BaAg2S2 (P-3m1) by GGA-PBEsol -> shear modulus (VRH average) 20.16 GPa, Hill-averaged Young's modulus 54.58 GPa, stiffness matrix element C11 100.7 GPa, stiffness matrix element C12 41.21 GPa, stiffness matrix element C13 42.87 GPa